First-principles data

| crystal | space group | system | expt. | theory | shear modulus [GPa] | Young's modulus [GPa] |
|---|---|---|---|---|---|---|
| TlSnAs2 | No. 156 | - | - | r²SCAN | 8 | 22 |
| Li2(BF4)F | No. 111 | - | - | GGA-PBE | 6.7 | 18 |
| zuktamrurite (FeP2) | - | - | - | GGA-PBE | 154.9 | 362 |
| TiNb | No. 221 | - | Ti0.5Nb0.5 (alloy, β, Im-3m): Young's modulus 85 GPa (polycrystal, annealed 800 C, water quenched) | GGA-PBE | 7 | 22 |
| GdNiGa | No. 189 | - | - | r²SCAN | 37 | 98 |
| LiVO3 | C2/m | - | - | r²SCAN+rVV10 | 22 | 57 |
| ThCuAsO | No. 129 | - | - | r²SCAN | 69 | 177 |
| W2NiC2 | No. 139 | non-spin-polarized | - | r²SCAN | 132 | 342 |
| TaReO2(PO4)2 | P-1 | - | - | r²SCAN | 61 | 148 |
| Sc2Cu2Be15 | No. 12 | - | - | GGA-PBE | 103 | 238 |
| SrMg2N2 | No. 164 | - | - | r²SCAN+rVV10 | 79 | 189 |
| Li2LuBe2As3 | R-3m | - | - | r²SCAN+rVV10 | 54.1 | 130 |
| M'-type TbTaO4 | - | - | - | GGA-PBE | 68.3 | 177 |
| Ni6Fe3Se4S4 | No. 160 | - | - | GGA-PBE | 57 | 146 |
| TiNi2Si2 | No. 139 | - | - | r²SCAN | 71 | 188 |
| GdIrSi3 | No. 107 | - | - | r²SCAN | 68.6 | 176 |
| TlPrHg2Te4 | P-3m1 | - | - | r²SCAN+rVV10 | 11 | 29.9 |
| Cs2TiF6 | No. 164 | - | - | r²SCAN+rVV10 | 15 | 38 |
| RbTlRe2O8 | I-4 | - | - | r²SCAN+rVV10 | 10 | 27 |
| Mn3Ni2PdAs3 | No. 38 | - | - | r²SCAN | 35 | 96 |
| Sc2Zr2As3S | No. 123 | - | - | r²SCAN | 65 | 162 |
| CsAsO3 | No. 57 | - | - | r²SCAN+rVV10 | 17 | 44 |
| VIr2 | No. 71 | - | - | GGA-PBE | 148.7 | 383 |
| TiPt2 | No. 71 | - | - | r²SCAN | 82 | 220 |
| RbTl5O3 | No. 157 | - | - | r²SCAN+rVV10 | 13 | 33 |
| RbPt2HgTl | No. 47 | - | - | r²SCAN | 23 | 61 |
| K2TiO3 | No. 63 | - | - | r²SCAN | 28 | 73 |
| GdSn2 | No. 63 | - | - | r²SCAN | 40 | 98 |
| La3B12O2 | No. 139 | - | - | GGA-PBE | 76 | 184 |
| TlAl2SbO6 | C2/m | - | - | r²SCAN+rVV10 | 35 | 92 |
| C15 ScAl2 | - | - | - | GGA-PBE | 70 | 165 |
| LiCu2Sn | No. 194 | - | - | r²SCAN | 51 | 127 |